Calculated properties

Within r2SCAN meta-GGA, cubic GaAs (gallium(III) arsenide) (F4̄3m) (pulled along [111] under a steady isostatic pressure of 4 GPa, otherwise free to deform, stress and strain zeroed after pressurization) is found to have a lateral strain ε_lat parallel to [11̄0] at 1% axial extension of -0.2 %, a lateral strain ε_lat parallel to [11̄0] at 2.5% axial extension of -0.5 %, a lateral strain ε_lat parallel to [11̄0] at 5% axial extension of -0.9 %, a lateral strain ε_lat parallel to [11̄0] at 7.5% axial extension of -1.3 %, a lateral strain ε_lat parallel to [11̄0] at 10% axial extension of -1.6 % and a lateral strain ε_lat parallel to [11̄0] at 12.5% axial extension of -1.8 %. Within r2SCAN meta-GGA, cubic C (carbon) (Fd3̄m) (constant hydrostatic P = −2 GPa, tension ∥ [111], other σ_ij relaxed, σ and ε referenced to the state under P alone) is found to have an ε_trans (⊥ load, ⊥ [11̄0]) at ε_axial = +13.8% of -0.5 % and an ε_trans (⊥ load, ⊥ [11̄0]) at ε_axial = +15% of -0.8 %. Ta (Im-3m) (in tension along [111], other stresses relaxed) was studied in r2SCAN meta-GGA (remark: the structure may change to another form before the highest stress; past the first instability in r2SCAN), where its ε_trans (⊥ load, ⊥ [11̄0]) at ε_axial = +37.5% equals -8.7 %, its ε_trans (⊥ load, ⊥ [11̄0]) at ε_axial = +40% equals -9.2 % and its ε_trans (⊥ load, ⊥ [11̄0]) at ε_axial = +42.5% equals -9.8 %. NiAl (Pm-3m) (under a constant hydrostatic pressure of 4 GPa, in tension along [100], other stresses relaxed, stress and strain counted from the hydrostatic state) was studied in r2SCAN meta-GGA (remark: past the first instability in r2SCAN), where its ε_trans (⊥ load, ⊥ [010]) at ε_axial = +40% equals -10.8 %, its ε_trans (⊥ load, ⊥ [010]) at ε_axial = +42.5% equals -11.0 %, its ε_trans (⊥ load, ⊥ [010]) at ε_axial = +45% equals -11.2 %, its ε_trans (⊥ load, ⊥ [010]) at ε_axial = +47.5% equals -11.3 %, its ε_trans (⊥ load, ⊥ [010]) at ε_axial = +50% equals -11.4 % and its ε_trans (⊥ load, ⊥ [010]) at ε_axial = +52.5% equals -11.6 %. Within r2SCAN meta-GGA, hexagonal AlN (aluminum nitride) (P6₃mc) (wurtzite phase, under uniaxial compressive stress in the [0001] direction) is found to have a lateral strain ε_lat normal to the plane containing the load axis and [21̄1̄0] at 0.8% longitudinal compressive strain of 0.2 %, a lateral strain ε_lat normal to the plane containing the load axis and [21̄1̄0] at 2% longitudinal compressive strain of 0.4 %, a lateral strain ε_lat normal to the plane containing the load axis and [21̄1̄0] at 4% longitudinal compressive strain of 0.9 %, a lateral strain ε_lat normal to the plane containing the load axis and [21̄1̄0] at 6% longitudinal compressive strain of 1.5 %, a lateral strain ε_lat normal to the plane containing the load axis and [21̄1̄0] at 8% longitudinal compressive strain of 2.1 % and a lateral strain ε_lat normal to the plane containing the load axis and [21̄1̄0] at 8.6% longitudinal compressive strain of 2.4 %. Within r2SCAN meta-GGA, cubic Cu (copper) (Fm3̄m) (under uniaxial tension along [110], all other stress components relaxed) is found to have an ε_trans (⊥ load, ⊥ [001]) at ε_axial = +10% of 2.6 %. cubic Rh (rhodium metal) (Fm3̄m) ([111] compression with full transverse and shear relaxation) was studied in r2SCAN meta-GGA (remark: run without spin, though a magnetic state lies lower at the highest stress; past the first instability in r2SCAN), where its ε_trans along [11̄0] at ε_axial = −17% equals 9.7 % and its ε_trans along [11̄0] at ε_axial = −18% equals 11.9 %. Within r2SCAN meta-GGA, an ordered alloy with Sb on 1 of 16 Si sites in Si (Fd-3m) (neutral Si15Sb cell of symmetry F-43m, in tension along [111], other stresses relaxed) is found to have a lateral strain ε_lat parallel to [11̄0] at 1% axial extension of -0.2 %, a lateral strain ε_lat parallel to [11̄0] at 2.5% axial extension of -0.6 %, a lateral strain ε_lat parallel to [11̄0] at 5% axial extension of -1.1 %, a lateral strain ε_lat parallel to [11̄0] at 7.5% axial extension of -1.4 %, a lateral strain ε_lat parallel to [11̄0] at 10% axial extension of -1.6 % and a lateral strain ε_lat parallel to [11̄0] at 12.5% axial extension of -1.8 %.